## the gas-phase ion-pair formation e⁻ + NEt3 → CH3CH2N(CH2)CH2CH3⁺ + CH3⁻ + e⁻, parent molecule: triethylamine
PBE0-D3(BJ)//ωB97X-D3(BJ) results
remark: not checked against measurements
thermochemical threshold Eth(0 K): 8.66 eV

## e + IF3 → F + IF2+ + 2e (dissociative ionization, gas phase)
r²SCAN-D4//ωB97X-D3(BJ) results
remark: not checked against measurements
thermochemical threshold Eth(0 K): 13.01 eV

## gas-phase ion-pair formation e⁻ + SnH(NMe2)2 → SnH(NMe2)⁺ + NMe2⁻ + e⁻
B2GP-PLYP-D3(BJ)//ωB97X-D3(BJ) results
remark: not checked against measurements
thermochemical threshold Eth(0 K): 8.28 eV

## the gas-phase dissociative electron attachment e⁻ + AuH → Au⁻ + H
B2GP-PLYP-D3(BJ)//ωB97X-D3(BJ) results
remark: not checked against measurements
thermochemical threshold Eth(0 K): 0.81 eV

## neutral loss of NH2 on electron ionization of gaseous Rh(NH2)(OAc)2 (products: Rh(OAc)2⁺ + NH2 + 2 e⁻)
B2GP-PLYP-D3(BJ)//ωB97X-D3(BJ) results
remark: not checked against measurements; a ground state's spin is unsure
thermochemical threshold Eth(0 K): 10.51 eV

## gas-phase dissociative electron attachment e⁻ + MgH(OMe) → MgH⁻ + OCH3
B2GP-PLYP-D3(BJ)//ωB97X-D3(BJ) results
remark: not checked against measurements
thermochemical threshold Eth(0 K): 3.47 eV

## the gas-phase dissociative electron attachment e⁻ + Ta(OH)3 → Ta(OH)2 + OH⁻
PBE0-D3(BJ)//ωB97X-D3(BJ) results
remark: not checked against measurements; a ground state's spin is unsure
thermochemical threshold Eth(0 K): 3.59 eV

## gas-phase dissociative attachment (e + Rh(SiH3)(CO) → CO + Rh(SiH3)⁻)
ωB97M-V//ωB97X-D3(BJ) results
remark: not checked against measurements
thermochemical threshold Eth(0 K): 0.53 eV